According to LAK on r²SCAN geometries, an O atom (bonded to 2 In and 1 Ga; 3.40 Å from the defect) at an O vacancy (charge +2; the missing O was bonded to 3 In and 1 Ga; nearest metals In at 2.0 Å, Ga at 2.2 Å, In at 2.4 Å, In at 2.8 Å and Zn at 3.5 Å) in amorphous InGaZnO4 with a low mass density of 4.75 g cm⁻³ (remark: such values missed their lab check; a learned potential made the glass) has a ¹⁷O NMR quadrupolar coupling parameter C_Q of 3.40 MHz.